Calculated properties

Formula  System  Functional  Remark  Result
gaseous SiO(OH)2  name: dihydroxooxosilicon  G0W0@ωB97X-D3(BJ)//ωB97X-D3(BJ)  -  binding energy of occupied level 7 (counted from the highest, with levels of like energy grouped) 15.9 eV; binding energy of occupied level 8 (counted from the highest, with levels of like energy grouped) 18.4 eV
gaseous HfF2Cl  name: chlorodifluorohafnium  G0W0@ωB97X-D3(BJ)//ωB97X-D3(BJ)  not checked against measurements  binding energy of occupied level 7 (counted from the highest, with levels of like energy grouped) 16.3 eV; binding energy of occupied level 8 (counted from the highest, with levels of like energy grouped) 24.9 eV; binding energy of occupied level 9 (counted from the highest, with levels of like energy grouped) 35.5 eV; binding energy of occupied level 10 (counted from the highest, with levels of like energy grouped) 36.1 eV